First-principles data

formula, space group, system, method, remark, result
HfZr2NiSi4, Pm, -, MACE-MPA-0 (machine-learned potential), without LO-TO splitting, highest phonon wavenumber at q = 0 (without LO–TO splitting) 395 cm-1
Li6PO5Br, F-43m, +1% biaxial strain in the (001) plane, DFT-PBEsol, doubtful, hole eff. mass (directional harmonic avg.) 2.438 m0
Cu3Pb, Pmmn, -, DFT-PBEsol, -, E_f 0.16 eV per atom
NaLaZr2O6, P4/mmm, -, MACE-MPA-0 (machine-learned potential), without LO-TO splitting, highest phonon wavenumber at q = 0 (without LO–TO splitting) 772 cm-1
FeRhAu, P4/nmm, -, MACE-MPA-0 (machine-learned potential), -, incompressibility 158 GPa
Pb2Cd2SnS5, I4mm, +1% biaxial strain in the (110) plane, r2SCANh, -, theoretical bandgap energy 0.83 eV
Pb2Ge3O8, C2/m, -, SevenNet-l3i5 (machine-learned potential), -, mean atomic volume 14.3 A^3/atom
Co2In2SnSb, R3m, -, MACE-MPA-0 (machine-learned potential), -, mean atomic volume 19.7 A^3/atom
CaInSi, P63/mmc, at 2 GPa, MACE-MPA-0 (machine-learned potential), -, mean atomic volume 23.2 A^3/atom
InO (indium monoxide), P41212, -, DFT-PBEsol, -, average electron effective mass 0.62 m0
Ca3Hf2Se7, I4/mmm, -, PET-OMat-S (machine-learned potential), without LO-TO splitting, highest phonon wavenumber at q = 0 (without LO–TO splitting) 250 cm-1
Nb6V5Ni, Immm, -, DFT-r2SCAN, -, DOS near E_F (about ±0.4 eV) 1.207 states/eV per atom; polycrystalline shear modulus in the Voigt-Reuss-Hill approximation 30.99 GPa; polycrystalline Young's modulus (Hill) 87.98 GPa; isotropic Poisson ratio (VRH) 0.420; polycrystalline P-wave velocity 5.358 km/s; polycrystalline shear wave velocity 1.993 km/s
rutile-type silica, -, -, rSCAN, doubtful: it includes the strain energy of another functional's geometry, energy per atom referenced to the P3121 structure 125.2 meV per atom
ZrPt7, Fm-3m, -, MN12-SX, -, theoretical bandgap energy 0.00 eV
Ir3Fe, Cmcm, +2% biaxial strain in the (001) plane, DFT-PBEsol, -, DOS near E_F (about ±0.4 eV) 1.069 states/eV per atom; largest local magnetic moment (spin contribution) 2.414 μ_B; total energy per atom referenced to zero strain 17.83 meV per atom; direction-averaged in-plane stress σ_ip (positive for tension) 10.42 GPa
Y2MnZrS6, R3, spins 120° spiral, LDA+U, -, net magnetization 0.00 μB/atom